RbPS3 (110) [Immm], 5.4-Å-thick slab | r2SCAN+D3(BJ) | surface energy γ: 0.17 J m⁻²
VRh (110) [P4/mmm], 3.8-Å-thick slab | vdW-DF (remark: doubtful: it includes the strain energy of another functional's geometry) | surface energy γ: 2.38 J m⁻²